DFT results

compound  symmetry  system  functional  remark  result
GeSi6C  R3m  -  HSEsol  -  average volume per atom 17.8 Å³ per atom
zinc-blende MgSe  F-43m  -2.25% biaxial strain in the (110) plane  PET-MAD-S 1.6 (machine-learned potential)  -  average volume per atom 25.7 Å³ per atom
CsBrF2  C2/m  -  AFQMC  -  cohesive energy 2.809 eV/atom
NbTiMn4  F-43m  -  GGA-PBEsol  -  DOS within ~0.2 eV of EF 1.444 states/eV per atom; spin polarization ratio near the Fermi energy -1.19 %; G_Hill 66.76 GPa; Hill-averaged Young's modulus 182.7 GPa; second-order elastic constant C11 298.8 GPa; second-order elastic constant C12 196.2 GPa
CsKNa2Te2  P4mm  -1.2% biaxial strain in the (110) plane  HSE06  -  average volume per atom 37.7 Å³ per atom
InGa5BSb7  R3m  -  rev-vdW-DF2  doubtful: it includes the strain energy of another functional's geometry  formation energy 0.05 eV/atom
InAl4P5  R3m  +0.5% biaxial strain in the (0001) plane  r²SCAN  without LO-TO splitting  highest phonon wavenumber at q = 0 (without LO–TO splitting) 475 cm-1
MgLaCuZn  F-43m  -  r²SCAN  -  DOS within ~0.2 eV of EF 0.495 states/eV per atom; average electron speed at the Fermi level 4.581 10⁵ m/s; ħω_p (directional average) 3.436 eV; mean ρ0 × λ over crystal directions 20.70 10⁻¹⁶ Ω m²
Sr2Sb2O2S3  C2/m  under biaxial strain of -2.4% in the (001) plane  BEEF-vdW  -  elastic strain energy 9.182 meV/atom; half-trace of the in-plane stress tensor (compression negative) -2.708 GPa
YFCl2  P63/mmc  -  rVV10  -  computed Eg 4.14 eV
Mg5Ag  R32  on the lattice of Mg5In  r²SCAN  -  average nearest-neighbor distance ⟨dNN⟩ 3.146 Å; ⟨dNN⟩ (Ag site, 12-fold coordination) 3.161 Å
InSnBr3  C2/m  -  PET-MAD-S 1.6 (machine-learned potential)  -  Debye temperature (elastic) 100.1 K
Ta2Nb  I4/mmm  -  GGA-PBEsol  -  mean ρ0 × λ over crystal directions 4.438 10⁻¹⁶ Ω m²; in-plane ρλ product 4.139 10⁻¹⁶ Ω m²; bulk resistivity × MFP, c direction 5.187 10⁻¹⁶ Ω m²; Poisson's ratio (Voigt–Reuss–Hill average) 0.366; longitudinal acoustic velocity (polycrystalline average) 4.410 km/s; polycrystalline shear wave velocity 2.026 km/s
InGa3NP2As  Pmm2  under biaxial strain of +3% in the (001) plane  GGA-PBEsol  -  frequency of the lowest Γ-point optical mode (negative values denote imaginary frequencies) 75.69 cm-1
Y6InBiO2  Fm-3m  uniaxial strain ε = +1% along [110]  GGA-PBEsol  -  DOS within ~0.2 eV of EF 0.892 states/eV per atom; elastic strain energy 0.590 meV/atom; stress along the uniaxial loading direction (positive for tension) 0.857 GPa
HfSeH2  Pmn21  uniaxial strain ε = -2% along [100]  PET-OMAD-S (machine-learned potential)  -  elastic strain energy 2.328 meV/atom; stress along the uniaxial loading direction (positive for tension) -3.457 GPa
TeBr3  Cm  -  r2SCAN+D3(BJ)  without LO-TO splitting  highest phonon wavenumber at q = 0 (without LO–TO splitting) 227 cm-1
Rb3HCl2  P-3m1  -  GAM  -  formation energy -1.31 eV/atom
NaScOsH6  F-43m  -  HSE06  -  me* 0.93 m_0
Y2AlSi2  Immm  -  HSE06  -  formation energy -0.81 eV/atom
CdZn3SeTe3  R3m  -  GGA-PBEsol  doubtful  ε∞ (isotropic average) 8.808; n_avg (long-wavelength limit, mean over directions) 2.968
MgCu2HfTe4  I-42m  under biaxial strain of -3% in the (001) plane  r2SCAN+D3(BJ)  -  computed smallest valence-to-conduction band gap at the same k-point 0.871 eV
Hf2S2SeTe  P3m1  -  GGA-PBEsol  -  DOS within ~0.2 eV of EF 0.236 states/eV per atom
ZrTi2CuO  I4/mcm  -  PBEsol+DMFT  -  largest long-lived d-shell local moment in the paramagnetic state 0.290 Bohr magnetons; max. d-shell μ_inst 1.625 Bohr magnetons; quasi-particle mass in units of the bare band mass 1.281